TiCu8Zn2 in C2/m by DFT (r2SCAN) → states at the Fermi level per eV per atom of its element (Ti 3d) 1.49, states at the Fermi level per eV per atom of its element (Cu 3d) 0.095, states at the Fermi level per eV per atom of its element (Zn 3d) 0.007
MgInGe in P-62m, No. 189 by DFT (r2SCAN) → states at the Fermi level per eV per atom of its element (In 5s) 0.19, states at the Fermi level per eV per atom of its element (In 5p) 0.29, states at the Fermi level per eV per atom of its element (Ge 4s) 0.072, states at the Fermi level per eV per atom of its element (Ge 4p) 0.25
La3Sn2O in Pnma by DFT (r2SCAN) → states at the Fermi level per eV per atom of its element (La 5d) 0.27, states at the Fermi level per eV per atom of its element (La 4f) 0.049, states at the Fermi level per eV per atom of its element (Sn 5s) 0.007, states at the Fermi level per eV per atom of its element (Sn 5p) 0.58, states at the Fermi level per eV per atom of its element (O 2p) 0.024
RhPt3 in Cmmm by DFT (r2SCAN) → states at the Fermi level per eV per atom of its element (Rh 4d) 1.91, states at the Fermi level per eV per atom of its element (Pt 5d) 1.18